Computed values

Formula  Symmetry  System  Theory  Remark  Result
CaSrSb2O4Cl2  Amm2  -  DFT-PBEsol  without LO-TO splitting  maximum zone-center phonon frequency (no LO-TO splitting) 590 1/cm
Ti2MoAl  P42/mmc  -  DFT-r2SCAN  -  density of states within about 0.2 eV of the Fermi energy 1.329 states/eV per atom
Zr2HfBa3O9  P-3m1  +1.12% shear deformation between [0001] and [11-20]  SCAN0  -  calculated energy gap 5.91 eV
GaHf2C  R-3m  -  WC  -  calculated energy gap 0.00 eV